Relaxed structures from a DFT study of interstitial In near the interface of amorphous HfO2 on amorphous In3GaZn2O8

They can include metastable forms and reference structures, such as a clean host or a free molecule. Learned potentials proposed many of the starting structures, and made any amorphous part.

A periodic cell (Ga10Hf40In31O160Zn20, net moment 1 μB), relaxed in HSE06:
261
Lattice="11 0 0 0 11 0 0 0 26.6804" pbc="T T T"
O 5.993 8.285 0.279
O 4.357 5.704 0.393
In 1.732 9.222 0.398
O 5.239 10.972 0.481
Ga 0.843 4.088 0.777
O 3.456 8.205 0.756
In 9.611 1.813 0.911
O 10.542 5.407 0.95
Zn 5.131 1.835 1.154
O 0.346 7.795 1.219
O 7.056 5.178 1.416
Zn 6.9 7.206 1.588
O 8.835 7.315 1.599
O 7.526 9.744 1.565
O 0.604 2.591 1.887
In 9.631 9.35 1.854
O 1.935 5.028 2.047
In 4.894 9.426 1.976
O 0.712 10.195 1.967
In 1.854 0.94 2.107
In 3.655 6.442 2.17
O 3.594 2.099 2.449
In 8.916 5.246 2.358
O 9.312 0.432 2.464
O 6.489 2.212 2.538
Zn 5.951 4.07 2.499
Ga 0.729 6.442 2.462
Zn 7.294 0.346 2.603
O 9.188 3.194 2.731
O 5.359 7.537 2.87
O 3.147 10.336 2.921
Zn 3.041 3.737 3.349
O 2.125 7.321 3.318
O 4.604 4.953 3.5
O 5.755 10.583 3.612
O 10.505 5.896 3.712
Zn 4.247 0.78 3.843
In 1.574 9.213 3.795
O 10.267 9.067 3.927
Zn 7.839 2.472 3.976
In 10.996 3.387 3.986
O 0.721 1.284 4.245
O 7.87 5.588 4.221
In 9.989 0.115 4.514
In 5.729 6.526 4.726
In 9.23 7.355 4.7
O 8.012 0.627 4.879
O 1.855 3.868 4.851
O 7.263 8.012 4.975
In 6.625 9.855 5.396
O 3.496 1.309 5.477
O 9.762 3.634 5.631
O 7.044 3.059 5.653
Ga 8.057 4.631 5.838
O 3.831 6.846 5.795
O 1.88 9.163 5.849
In 1.539 1.306 6.222
In 2.575 5.212 6.267
O 6.284 5.421 6.368
O 4.738 9.673 6.421
O 10.706 0.086 6.513
O 9.879 7.966 6.561
Ga 3.386 8.404 6.643
Ga 4.238 0.397 6.898
In 7.617 1.411 6.894
Zn 5.468 3.546 6.872
Zn 0.293 9.208 6.966
O 7.475 10.363 7.219
O 5.565 1.541 7.402
O 8.781 5.355 7.406
O 3.782 4.162 7.525
O 0.958 5.539 7.465
In 10.504 3.994 7.661
O 2.698 0.377 7.875
O 0.815 2.322 7.912
Ga 9.084 7.097 7.919
O 9.028 2.294 8.066
Zn 6.439 5.998 8.166
In 10.289 0.586 8.547
O 2.951 8.095 8.456
O 7.487 7.584 8.727
O 6.325 4.029 8.806
O 0.485 9.764 8.87
Zn 1.33 6.685 8.989
In 7.012 9.699 9.104
O 10.318 7.033 9.288
Zn 5.401 1.311 9.406
Zn 2.087 2.042 9.356
In 2.59 9.952 9.464
In 4.321 4.433 9.55
O 4.929 10.39 9.579
O 9.038 10.036 9.725
O 7.256 1.166 9.759
In 7.986 3.293 9.754
O 9.954 4.246 9.773
O 5.297 6.374 9.763
O 3.974 2.439 9.899
O 2.651 5.649 10.162
Ga 10.459 8.796 10.252
O 10.395 1.233 10.489
In 3.704 7.383 10.575
O 2.26 0.518 10.745
O 1.247 7.933 10.701
Ga 9.694 5.912 10.759
In 6.92 7.07 11.038
O 1.605 3.023 11.119
O 6.584 9.1 11.14
O 7.921 5.27 11.166
In 8.537 0.555 11.264
O 9.069 7.661 11.341
O 3.473 9.156 11.516
Ga 5.089 10.124 11.548
In 10.578 3.062 11.58
Zn 0.694 0.38 11.812
O 8.476 2.692 11.767
In 3.513 1.956 11.919
In 2.009 4.845 12.012
O 10.742 9.686 12.033
O 4.009 4.091 12.066
O 10.823 5.261 12.101
O 5.361 0.885 12.239
O 5.232 6.841 12.482
In 1.281 8.342 12.729
Zn 8.019 4.216 12.891
O 10.762 1.507 13.118
In 9.058 8.774 13.105
O 8.051 10.704 13.055
Ga 4.929 5.172 13.19
O 2.165 6.478 13.361
O 2.575 1.036 13.546
O 5.154 9.845 13.649
O 1.16 3.867 13.811
O 6.369 4.24 13.792
O 10.636 7.56 13.875
Zn 5.728 8.012 14.033
Hf 6.294 0.428 14.178
O 7.615 7.795 14.155
O 9.26 4.533 14.342
Hf 0.001 5.616 14.261
Zn 3.343 10.396 14.252
O 2.222 8.842 14.541
Zn 9.692 0.738 14.616
Hf 1.128 2.062 14.623
O 4.245 5.34 14.929
O 5.21 2.008 15.058
Hf 2.943 6.956 15.27
O 0.33 10.886 15.315
O 7.98 0.57 15.369
O 10.419 2.417 15.674
Hf 5.769 4.048 15.746
Zn 8.211 6.899 15.704
O 4.708 7.958 15.738
O 1.448 5.66 15.816
O 2.439 2.465 16.148
O 9.951 6.043 16.122
O 5.743 10.783 16.147
O 2.988 10.852 16.232
O 7.453 2.948 16.349
Hf 9.251 3.903 16.343
O 6.807 5.606 16.435
Hf 1.345 9.803 16.553
Hf 4.291 1.325 16.743
O 1.963 7.828 16.922
O 7.577 8.057 17.208
Hf 5.607 8.986 17.247
Hf 7.705 1.035 17.264
O 4.599 3.524 17.331
Hf 0.472 6.401 17.51
O 0.075 4.185 17.551
Hf 1.984 3.433 17.812
O 10.538 8.284 17.757
O 9.301 10.755 17.754
O 8.662 4.846 18.121
O 5.885 1.4 18.191
O 9.177 2.245 18.186
Hf 7.014 6.064 18.44
O 4.132 9.734 18.395
O 1.052 10.6 18.531
O 3.325 1.976 18.606
O 5.375 7.46 18.643
Hf 8.758 8.94 18.646
O 6.913 10.098 18.611
O 2.136 5.244 18.662
O 0.882 2.182 19.05
Hf 10.256 0.797 19.236
Hf 5.173 2.972 19.402
Hf 10.011 3.923 19.373
O 6.094 4.7 19.461
O 10.754 5.999 19.526
In 0.956 8.605 19.62
O 8.094 7.242 19.676
Hf 2.397 0.799 19.949
Hf 4.04 8.381 19.877
Hf 6.368 0.097 20.347
O 8.648 10.805 20.264
O 6.86 2.21 20.437
O 9.985 8.698 20.444
O 4.551 1.106 20.667
O 9.712 2.295 20.651
O 8.733 4.756 20.689
Hf 1.635 5.793 20.661
O 3.631 6.544 20.655
O 2.635 9.949 20.719
O 0.623 4.014 20.955
O 5.274 9.35 21.042
O 0.411 0.386 21.058
O 4.289 3.682 21.148
Hf 9.431 6.63 21.209
O 2.275 1.766 21.78
Hf 7.602 3.506 21.801
Hf 0.256 2.362 21.978
O 0.314 6.747 21.987
Hf 9.024 9.815 22.03
Hf 4.494 5.52 22.239
O 7.026 10.521 22.201
O 6.529 5.129 22.415
O 8.332 7.948 22.399
O 2.411 5.532 22.55
Hf 4.196 2.191 22.649
Hf 1.824 10.242 22.57
O 8.978 5.507 23.047
O 5.272 7.347 23.025
O 10.835 9.495 22.963
O 6.265 2.278 23.071
O 8.996 2.73 23.101
O 2.377 8.487 23.084
Hf 5.496 9.421 23.163
O 3.932 10.954 23.17
O 4.223 4.045 23.633
O 8.964 0.033 23.827
O 0.447 3.139 23.833
Hf 7.302 6.615 23.787
Hf 1.48 6.853 23.769
O 1.048 0.442 24.01
Hf 7.659 1.572 24.424
Hf 9.717 4.294 24.533
O 6.885 8.579 24.54
O 3.318 1.942 24.631
O 6.144 0.094 24.733
Hf 10.481 10.208 24.881
O 0.057 5.899 24.962
O 3.03 6.298 24.967
O 4.227 9.223 24.97
O 5.858 5.812 25.083
O 8.041 3.403 25.306
Hf 4.127 0.184 25.37
Hf 1.236 1.955 25.355
O 0.62 8.492 25.387
O 8.511 6.132 25.473
Hf 3.917 4.309 25.602
Hf 4.62 7.354 25.736
O 10.587 3.169 26.203
O 9.198 9.104 26.152
Hf 7.161 9.879 26.233
O 10.894 0.62 26.253
O 8.06 0.839 26.338
O 2.184 3.574 26.292
Zn 6.833 4.545 26.284
O 5.297 3.141 26.44
Hf 10.086 7.082 26.367
O 2.469 0.288 26.6

A periodic cell (Ga10Hf40In30O160Zn20), relaxed in r2SCAN:
260
Lattice="11 0 0 0 11 0 0 0 26.6804" pbc="T T T"
O 5.989 8.292 0.283
In 1.737 9.241 0.348
O 4.401 5.703 0.379
O 5.248 10.987 0.46
Ga 0.858 4.098 0.75
O 3.454 8.213 0.742
In 9.596 1.836 0.887
O 10.551 5.42 0.958
Zn 5.137 1.844 1.12
O 0.341 7.822 1.225
O 7.057 5.189 1.408
Zn 6.898 7.215 1.583
O 8.827 7.324 1.642
O 7.5 9.762 1.575
In 9.617 9.367 1.821
O 0.613 2.625 1.909
O 0.702 10.23 1.926
In 1.876 0.965 2.047
O 1.951 5.044 2.018
In 4.9 9.443 1.954
In 3.655 6.462 2.138
O 3.617 2.118 2.44
Zn 5.923 4.075 2.446
In 8.913 5.245 2.359
Ga 0.728 6.444 2.449
O 9.303 0.448 2.456
O 6.493 2.231 2.515
Zn 7.282 0.382 2.577
O 9.175 3.188 2.732
O 5.359 7.551 2.865
O 3.146 10.364 2.892
Zn 3.043 3.755 3.316
O 2.117 7.327 3.321
O 4.611 4.957 3.486
O 5.741 10.622 3.596
O 10.514 5.891 3.716
In 1.538 9.238 3.712
Zn 4.221 0.792 3.855
O 10.254 9.082 3.906
Zn 7.812 2.503 3.98
In 0.007 3.368 3.976
O 0.726 1.251 4.244
O 7.869 5.581 4.236
In 9.958 0.13 4.501
In 5.732 6.525 4.712
In 9.228 7.355 4.675
O 1.86 3.898 4.805
O 7.982 0.651 4.871
O 7.269 8.031 4.934
In 6.609 9.87 5.368
O 3.487 1.299 5.501
O 9.748 3.582 5.612
O 7.017 3.071 5.666
O 3.803 6.871 5.707
O 1.839 9.301 5.761
Ga 8.052 4.629 5.859
In 1.526 1.153 6.236
In 2.572 5.23 6.242
O 6.284 5.46 6.394
O 4.725 9.667 6.384
O 10.638 0.043 6.5
Ga 3.321 8.437 6.537
O 9.88 7.932 6.553
Ga 4.234 0.378 6.931
In 7.602 1.405 6.91
Zn 5.461 3.554 6.89
Zn 0.295 9.168 6.966
O 7.468 10.342 7.202
O 5.55 1.542 7.416
O 8.808 5.306 7.417
O 3.782 4.191 7.517
O 0.957 5.507 7.462
In 10.529 3.949 7.661
O 2.696 0.287 7.909
O 0.812 2.243 7.911
Ga 9.092 7.051 7.922
O 9.025 2.299 8.065
Zn 6.321 6.035 8.2
O 2.784 8.069 8.26
In 10.262 0.56 8.551
O 7.482 7.545 8.728
O 6.292 4.05 8.809
O 0.445 9.755 8.841
Zn 1.411 6.703 8.96
In 6.983 9.666 9.095
Zn 2.087 1.916 9.348
O 10.349 7.003 9.276
Zn 5.39 1.296 9.433
In 2.586 9.77 9.518
In 4.272 4.433 9.572
O 4.948 10.364 9.58
O 7.252 1.163 9.727
O 9.005 10.007 9.716
In 7.966 3.304 9.758
O 9.973 4.208 9.782
O 5.23 6.405 9.842
O 3.947 2.409 9.883
O 2.6 5.628 10.203
Ga 10.447 8.78 10.231
O 10.375 1.192 10.504
O 2.26 0.429 10.738
Ga 9.717 5.878 10.749
O 1.278 8.014 10.664
In 6.946 7.051 11.026
O 1.599 2.938 11.144
In 3.702 7.164 11.116
O 7.93 5.227 11.163
O 6.629 9.097 11.183
In 8.499 0.52 11.271
O 9.086 7.626 11.327
O 3.507 9.137 11.538
In 10.553 3.013 11.6
Ga 5.111 10.103 11.568
Zn 0.702 0.357 11.826
O 8.441 2.658 11.778
In 3.498 1.899 11.922
O 10.712 9.677 12.031
O 4.027 4.062 12.062
In 1.984 4.755 12.067
O 10.819 5.228 12.12
O 5.379 0.879 12.241
O 5.342 6.775 12.566
In 1.269 8.338 12.725
Zn 7.955 4.173 12.896
O 10.76 1.471 13.137
O 2.524 6.561 13.109
In 9.058 8.759 13.101
O 8.053 10.702 13.099
Ga 4.913 5.105 13.262
O 2.561 0.996 13.569
O 5.145 9.834 13.662
O 6.335 4.137 13.849
O 10.656 7.488 13.821
O 1.139 3.853 13.872
O 7.644 7.731 14.139
Zn 5.777 8.029 14.071
Hf 6.267 0.434 14.217
Hf 10.9 5.555 14.279
Zn 3.307 10.359 14.325
O 9.174 4.498 14.36
O 2.218 8.774 14.525
Zn 9.673 0.682 14.614
Hf 1.112 1.998 14.691
O 4.217 5.31 14.98
O 5.145 1.963 15.143
Hf 3.001 7.02 15.288
O 0.335 10.878 15.345
O 7.967 0.554 15.407
O 10.378 2.401 15.67
O 1.416 5.815 15.701
Zn 8.19 6.834 15.703
Hf 5.713 3.987 15.817
O 4.773 7.955 15.76
O 9.922 6.004 16.135
O 5.724 10.732 16.131
O 2.42 2.422 16.201
O 2.939 10.746 16.27
O 7.42 2.93 16.402
Hf 9.227 3.877 16.381
O 6.778 5.57 16.448
Hf 1.178 9.776 16.749
Hf 4.241 1.161 16.816
O 2.096 7.844 17.064
O 7.605 8.039 17.17
Hf 7.746 1.027 17.309
Hf 5.704 8.986 17.262
O 4.529 3.59 17.432
O 0.132 4.215 17.523
Hf 0.517 6.467 17.478
O 10.593 8.343 17.523
O 9.389 10.768 17.753
Hf 2.054 3.446 17.866
O 8.66 4.844 18.149
O 5.91 1.384 18.219
O 9.22 2.278 18.173
Hf 6.988 6.062 18.443
O 4.293 9.946 18.436
O 1.076 10.816 18.483
O 3.339 1.911 18.62
O 5.358 7.494 18.639
Hf 8.897 8.909 18.581
O 7.038 10.106 18.566
O 2.148 5.303 18.667
Hf 10.294 0.825 19.246
O 0.906 2.292 19.155
Hf 5.171 2.982 19.416
Hf 10.066 3.974 19.361
O 6.1 4.73 19.546
O 10.84 6.14 19.49
O 8.117 7.229 19.603
Hf 2.386 0.73 19.924
Hf 4.046 8.523 19.857
O 8.626 0 20.277
Hf 6.41 0.132 20.295
O 6.88 2.262 20.421
O 9.867 8.757 20.418
O 9.715 2.385 20.65
O 2.581 9.838 20.647
O 4.593 1.129 20.689
O 8.819 4.84 20.698
Hf 1.601 5.795 20.686
O 3.497 6.726 20.652
O 0.642 4.071 21.003
O 5.341 9.348 21.019
O 0.343 0.384 21.088
O 4.197 3.719 21.096
Hf 9.454 6.761 21.174
Hf 7.654 3.562 21.746
O 2.269 1.714 21.768
Hf 0.271 2.371 21.956
O 0.351 6.827 21.965
Hf 9.022 9.875 21.953
Hf 4.492 5.554 22.169
O 7.032 10.562 22.19
O 6.536 5.163 22.377
O 8.292 7.994 22.389
Hf 1.698 10.169 22.487
Hf 4.203 2.196 22.61
O 2.425 5.545 22.563
O 5.244 7.362 23.028
O 10.794 9.462 22.96
O 6.277 2.321 23.051
O 9.006 2.776 23.093
O 9.003 5.561 23.062
O 2.383 8.508 23.137
Hf 5.514 9.457 23.139
O 4.011 10.983 23.142
O 4.257 4.095 23.59
O 8.989 0.096 23.812
O 0.464 3.12 23.822
Hf 7.313 6.636 23.756
Hf 1.491 6.865 23.779
O 1.109 0.365 24.029
Hf 7.659 1.61 24.396
Hf 9.722 4.306 24.508
O 3.324 1.978 24.589
O 6.869 8.589 24.555
O 6.163 0.118 24.725
Hf 10.462 10.221 24.869
O 0.073 5.89 24.973
O 3.025 6.309 24.997
O 4.23 9.247 24.974
O 5.877 5.818 25.062
Hf 4.139 0.211 25.318
Hf 1.257 1.948 25.326
O 8.066 3.419 25.324
O 0.597 8.478 25.375
O 8.506 6.162 25.489
Hf 3.936 4.319 25.564
Hf 4.648 7.368 25.69
O 10.902 0.628 26.247
O 10.612 3.182 26.199
O 9.193 9.125 26.174
Hf 7.146 9.901 26.226
O 8.056 0.858 26.341
O 2.213 3.558 26.289
Zn 6.848 4.577 26.266
O 5.322 3.142 26.408
Hf 10.093 7.082 26.357
O 2.49 0.329 26.593
